Simulation summary

At the DFT-PBEsol level, a neutral Bi antisite on the Te site (BiTe) in BiLa4As2Te (P2/m) (periodic cell with 32 atoms) shows a density of states within about 0.4 eV of the Fermi level of 0.306 states/eV per atom.

At the rVV10 level, TiZn2Cu4GeS8 (Pm) (remark: doubtful) shows a hole mass (harmonic mean over directions) of 1.018 m_e.

According to PET-OMat-S (machine-learned potential), a neutral In-site vacancy (VIn) (next to 4 S) in In5AgS4Se4 (P-42m) (28-atom cell, chemical potentials of the pure elements) has a formation energy of 3.73 eV.

According to DFT-PBEsol, monoclinic V6C5 (110) (C2/m) (8.4 Å slab) has a density of states within about 0.2 eV of the Fermi level of 0.694 states/eV per atom.

At the DFT (LDA) level, a Ga-for-In substitution (GaIn) (site 2 of 6) in In6Se5S (P3m1) (1-in-18 replacement) (remark: doubtful: it includes the strain energy of another functional's geometry) shows a substitution energy of -0.07 eV.

At the DFT-PBEsol level, the (010) surface of LiFeAl2O6 (C2/m) (4.2 Å film) (remark: not the ground state) shows an electron affinity of 5.74 eV.

At the hybrid DFT (HSE06) level, AgIr2Mg6 (11-20) (P-3m1) (4.5 Å slab) shows a work function of 3.36 eV.

According to hybrid DFT (HSE06), the (110) surface of NiCu4 (I4/m) (11.9 Å film) has a density of states within about 0.2 eV of the Fermi level of 0.277 states/eV per atom.

At the DFT (r2SCAN) level, neutral H at an interstitial site (H(i)) in ZnCd2MgSe4 (Pm) (32-atom cell, chemical potentials of the pure elements) shows a formation energy of 1.84 eV.

According to DFT-PBEsol, Zn substituting for Na in NaLaTl2I6 (R3) (1 in 4) has a substitution energy of 2.89 eV.

According to HISS, potassium silver trifluoride (100) (Pnma) (9.2 Å slab) (remark: doubtful: it includes the strain energy of another functional's geometry) has a surface energy of 0.08 J/m².

According to DFT (r2SCAN), the (100) surface of Pd3Se (Cmcm) (11.5 Å film) has a work function of 4.20 eV.

According to DFT (r2SCAN), Sn substituting for Nb in Ba2AlNbO6 (Fm-3m) (1 in 4) (remark: doubtful) has a net spin moment of the cell of 0.332 μB and a largest spin moment on one atom of 0.032 μB.

At the hybrid DFT (HSE06) level, a neutral Cd-site vacancy (VCd) in In2CdGeO6 (R3) (periodic cell with 40 atoms) shows a computed widest gap near the Fermi level of 1.694 eV, a computed gap between filled and empty levels of 0.288 eV, a net spin moment of the cell of 2 μB and a largest spin moment on one atom of 0.372 μB.

According to MACE-MPA-0 (machine-learned potential), CuNiTe (F-43m) has a longitudinal speed of sound in a polycrystal of 3.648 km/s, a transverse speed of sound in a polycrystal of 1.573 km/s and an elastic Debye temperature of 206.9 K.

According to DFT-PBEsol, AlHgCdAgS4 (Ama2) has a mean electron effective mass of 0.13 electron masses.

At the HSEsol level, a neutral Si antisite on the Sc site (SiSc) in Sc3Si5 (P31m) (periodic cell with 24 atoms) (remark: doubtful: the average over energy may be far from the value at the Fermi level itself, and can even change the other way) shows a density of states within about 0.4 eV of the Fermi level of 0.288 states/eV per atom.

At the DFT (LDA) level, Pt4Mo (100) (I4/m) (15.5 Å slab) shows a work function of 5.58 eV.

According to DFT (LDA), RhBaB (100) (P4/nmm) (9.7 Å slab) (remark: doubtful) has a density of states within about 0.2 eV of the Fermi level of 0.624 states/eV per atom.

According to HISS, the (010) surface of HgZn4S3Te2 (Cm) (6.1 Å film) has a computed smallest direct gap of 2.934 eV.

According to hybrid DFT (HSE06), Sn substituting for Sc (site 3 of 4) in Sc5In3N8 (P2/m) (1 in 10) has a computed widest gap near the Fermi level of 1.980 eV and a computed gap between filled and empty levels of 0.000 eV.

According to DFT (r2SCAN), Pb2SrTe3 (11-20) (P-3m1) (9.2 Å slab) has a computed band gap of 1.77 eV.

According to DFT (r2SCAN), a neutral vanadium antisite on the In site (site 2 of 2) in AlIn2VO6 (R3) (periodic cell with 40 atoms) has a net spin moment of the cell of 10 μB and a largest spin moment on one atom of 1.666 μB.

At the r2SCAN+rVV10 level, a Zr-for-Sc substitution (ZrSc) (next to 4 Ag and 6 Ga) in Ga2AgSc2 (C2/m) (1-in-12 replacement) shows a density of states within about 0.4 eV of the Fermi level of 0.588 states/eV per atom.